Computed values

perovskite polymorph of NaTaO3, (110)-oriented film under 0% biaxial strain, space group P-1, pseudocubic axes with a ≤ b, single domain, 0 K, constant strain
functional: DFT-LDA
remark: the same calculation in r2SCAN+rVV10 missed its lab check; the soft mode is very sensitive to the pseudopotentials
⟨ε_s⟩: 113
static out-of-plane permittivity: 115
a-axis static dielectric constant: 109
ε_b(0): 116
c-axis static κ: 114